Simulation summary

DFT (PBEsol) gives ZrIrCo (Imma, No. 74) (-1% biaxial strain in the (010) plane) a density of states within about 0.2 eV of the Fermi energy of 1.114 states/eV per atom, a strain energy per atom of 4.404 meV atom⁻¹ and a ⟨σ∥⟩ (tension positive) of -4.745 GPa.

DFT-LDA predicts that TiSi (Pm-3m) has a density of states within about 0.2 eV of the Fermi energy of 1.530 states/eV per atom and an average Fermi velocity of 2.609 10⁵ m/s.

DFT (PBEsol) predicts that WAu3 (Pmmn, No. 59) (+1.5% uniaxial strain along [010], other dimensions held) has a density of states within about 0.2 eV of the Fermi energy of 1.084 states/eV per atom, a strain energy per atom of 2.940 meV atom⁻¹ and a uniaxial normal stress (compression negative) of 3.666 GPa.

r2SCAN+D3(BJ) predicts that Zr2S2SeTe (Cm) (at 1 GPa) has a density of states within about 0.2 eV of the Fermi energy of 0.081 states/eV per atom.

rev-vdW-DF2 predicts that CdO (Fm-3m, No. 225) (on the lattice of CaO) has a density of states within about 0.2 eV of the Fermi energy of 0.293 states/eV per atom, an average Fermi velocity of 2.181 10⁵ m/s, a Voigt–Reuss–Hill shear modulus of 41.94 GPa, a Young's modulus (Voigt–Reuss–Hill average) of 111.6 GPa, an elastic stiffness constant C11 of 159.3 GPa and an elastic stiffness constant C12 of 85.49 GPa.

SCAN+rVV10 gives Au2AgSn6 (C2/m, No. 12) a density of states within about 0.2 eV of the Fermi energy of 0.400 states/eV per atom.

BEEF-vdW predicts that BaO4 (P2/m) (on the lattice of SrO4) (remark: doubtful: a missing or small moment may come from starting with too little spin, or none) has a density of states within about 0.2 eV of the Fermi energy of 1.577 states/eV per atom.

r2SCAN-L predicts that LuCu5 (F-43m) has a density of states within about 0.2 eV of the Fermi energy of 0.569 states/eV per atom.

vdW-DF gives Ca2PdAu3In2 (P3m1) (+2% biaxial strain in the (0001) plane, other dimensions held) a density of states within about 0.2 eV of the Fermi energy of 0.471 states/eV per atom.

r2SCAN meta-GGA predicts that SrCaPt4Sb4 (P4mm, No. 99) (+4.5% biaxial strain in the (001) plane) (remark: doubtful) has a density of states within about 0.2 eV of the Fermi energy of 0.504 states/eV per atom and a strain energy per atom of 22.81 meV atom⁻¹.

DFT (PBEsol) predicts that Ca5Tl4Sn (P4/mmm, No. 123) has a density of states within about 0.2 eV of the Fermi energy of 0.511 states/eV per atom.

optB88-vdW predicts that HgGaSe2 (I4/mcm) (at 4 GPa) has a density of states within about 0.2 eV of the Fermi energy of 0.383 states/eV per atom.